First-principles data

formula; symmetry; system; functional; remark; electron affinity [eV]; observed
ThPdSn; F-43m; (110) surface, 14.2 Å film; r²SCAN; -; 3.36; -
BN; P-6m2, #187; freestanding sheet, 1-layer; rev-vdW-DF2; -; 1.60; BN (cubic, F-43m): electron affinity -0.3 eV
C; -; substitutional silicon dopant (Si_C) in a sheet, 1-in-32 replacement; HSE; doubtful; 4.34; -
AlNbO4; Pbcn; (010) surface, 11.3 Å film; r²SCAN; -; 3.91; -
InGaS2; -; freestanding sheet; HSE; doubtful; 4.04; -
GeAsSe; Pnna, #52; freestanding sheet, thickness of 2 layers; revPBE+D3(BJ); -; 3.69; -
CdInAlO4(11-20) slab; R3m, #160; 5.0-Å-thick slab; PBE+D3; -; 4.67; -
Be3ZnS2Se2; R3m; (11-20) surface, 3.6 Å film; GGA-PBEsol; -; 2.81; -
Ga5P2As3(1 0 0) slab; Imm2, #44; 5.9-Å-thick slab; GGA-PBEsol; -; 4.96; -
MnZnCl4; -; freestanding sheet; HSE; -; 3.33; -
MoTeSe; -; freestanding sheet; GGA-PBE; doubtful; 3.89; -
Si2GeN4; P21/m; (010) surface, 5.9 Å film; DFT-LDA; -; 4.79; -